Task: estimate the DFT (LDA) result for monoclinic ZrCl4 (#13).
Answer: effective mass of electrons 2.07 m₀

Task: estimate the DFT-PBE result for an ultrathin sheet of Ge2PBr (remark: doubtful).
Answer: direction-averaged hole mass m_h (harmonic mean) 0.421 m₀